Calculated properties

Q: What does r²SCAN give for cubic Li₄PbO₄ (P4̄3m, cubic)?
A: The electronic part of the relative permittivity at the r²SCAN level is 3.74.

Task: estimate the r²SCAN result for monoclinic Ca₂Rh₂PdSi (C2/m, monoclinic).
Answer: V/N 17.4 A^3/atom

Task: estimate the r²SCAN+rVV10 result for cubic Cs₂InSbCl₆ (Fm3̄m, cubic).
Answer: V/N 33.9 A^3/atom

Task: estimate the r²SCAN+U result for monoclinic Lu₂NiIrO₆ (P2₁/c, monoclinic).
Answer: V/N 11.0 A^3/atom